Computed values

According to TM, the point defect K_La in t-lanthanum orthovanadate (1/6 substitution) (remark: doubtful: it includes the strain energy of another functional's geometry) has a substitution energy E_sub of 10.0 eV.
According to DFT (LDA), a film, in (100) orientation, of PtSnSe (approx. thickness 9 Å, Ge instead of the outermost Sn) has a conduction band minimum below the vacuum level of 5.1 eV.
At the vdW-DF-cx level, the neutral point defect H_i in Hf2V2C3N (Pmmm, orthorhombic) (vs. pure elements, 32 atoms/cell) (remark: doubtful: it includes the strain energy of another functional's geometry) shows an E_f of 1.2 eV.
According to DFT (LDA), the (101) surface of Ru4CuAl5 (P4/mmm) (11.8 Å film) has a vacuum work function of 3.9 eV.
According to DFT-HSE06, the (110) face of MoPt2 (Immm, orthorhombic) (film thickness 11.3 Å) has an electronic density of states near the Fermi level (within about 0.2 eV) of 0.574 states/eV per atom.
According to DFT-PBEsol, the point defect Fe_Cu (site 2 of 2) in BaCu3O4 (Cmmm, orthorhombic) (1/12 substitution) has a substitution energy E_sub of -1.2 eV.
According to DFT-r2SCAN, a film, in (110) orientation, of Sc2FePt (approx. thickness 11 Å, Ru instead of the outermost Fe) has a vacuum work function of 4.1 eV.
At the DFT-r2SCAN level, the (100) face of Mg2MnSe3 (Imm2, orthorhombic) (film thickness 8.4 Å) (remark: not the ground state) shows a conduction band minimum below the vacuum level of 3.5 eV.
At the DFT-PBEsol level, a neutral Al vacancy (next to 4 Al and 8 Mn) in Mn2AgAl3 (P4/mmm) (24-atom cell) shows an electronic density of states near the Fermi level (within about 0.4 eV) of 0.520 states/eV per atom, a spin polarisation near the Fermi level of -29.22 %, a net spin magnetic moment per cell of 18.38 μB and a largest local spin magnetic moment μ_spin of 2.350 μB.
According to DFT-HSE06, the (001) face of PbO2 (plumbic oxide) (C2/m, monoclinic) (film thickness 8.4 Å) (remark: doubtful: it includes the strain energy of another functional's geometry) has a γ_surf of 0.8 J m-2.
According to DFT (LDA), a sheet of SnTeS4 (C2/m) (2 layers) has an effective mass of electrons of 0.38 m_0.
At the DFT-r2SCAN level, Pb substituting for P in BaAu2P4 (Fddd) (1 in 16) shows a calculated ε(lowest unoccupied) − ε(highest occupied) of 0.000 eV and a calculated maximum bandgap in the neighbourhood of the Fermi energy of 0.210 eV.